Computed values

| Compound | Space group | Method | Result | measured |
|---|---|---|---|---|
| Th3P4-type Zr$_3$N$_4$ | - | r2SCAN | volumetric mass density 7.04 g/cm^3; atomisation energy per atom 6.92 eV atom⁻¹ | density 7.15 g/cm³ (cubic (c-Zr3N4)) |
| Lu16Ti15TeO56 | R-3m | r2SCAN | volumetric mass density 7.45 g/cm^3; decomposition energy ΔE$_d$ (compound minus competing phases) 38 meV per atom; atomisation energy per atom 6.92 eV atom⁻¹ | - |
| BaSi$_2$O$_2$N$_2$ | P2$_1$/c, No. 14 | r2SCAN | volumetric mass density 4.40 g/cm^3; decomposition energy ΔE$_d$ (compound minus competing phases) -7 meV per atom; atomisation energy per atom 6.09 eV atom⁻¹ | - |
| ZrRuTe | Pnma, No. 62 | r2SCAN | volumetric mass density 9.38 g/cm^3; decomposition energy ΔE$_d$ (compound minus competing phases) 257 meV per atom; atomisation energy per atom 5.32 eV atom⁻¹; DOS at E$_F$ 0.19 per eV per atom | - |